amorphous gallium-zinc oxide (1:5 Ga:Zn), O atom (neighbours Ga at 1.84 Å (which has 4 O), Zn at 1.90 Å (3 O), Zn at 1.95 Å (4 O); 2.86 Å from the defect) at an O vacancy (charge 0; the missing O was bonded to 4 Zn; nearest metals Zn at 1.6 Å, Zn at 1.7 Å, Zn at 1.7 Å, Zn at 2.0 Å and Zn at 3.1 Å), 1 eV broadening, energy scale calibrated to ZnO's measured peak by r²SCAN with half a core hole (remark: such values missed their lab check; a learned potential made the glass) => onset of the O K-edge absorption (where the cross-section reaches 0.25 Mb) 531.49 eV, centroid of the O K-edge absorption (over 528 to 548 eV) 539.01 eV, peak energy of the O K-edge absorption (1st of 3 peaks) 536.6 eV, peak energy of the O K-edge absorption (2nd of 3 peaks) 538.8 eV, peak energy of the O K-edge absorption (3rd of 3 peaks) 542.7 eV
amorphous InGaZnO4 cooled from the melt at 3 K/ps, O atom (neighbours Ga at 1.79 Å (which has 4 O), Ga at 1.84 Å (4 O), In at 2.23 Å (6 O)), defect-free, quenched sample 5, 1 eV broadening, energy scale calibrated to ZnO's measured peak by r²SCAN with a full core hole (remark: such values missed their lab check; a learned potential made the glass) => onset of the O K-edge absorption (where the cross-section reaches 0.25 Mb) 531.95 eV, centroid of the O K-edge absorption (over 528 to 548 eV) 538.82 eV, peak energy of the O K-edge absorption (1st of 3 peaks) 535.4 eV, peak energy of the O K-edge absorption (2nd of 3 peaks) 538.4 eV, peak energy of the O K-edge absorption (3rd of 3 peaks) 546.1 eV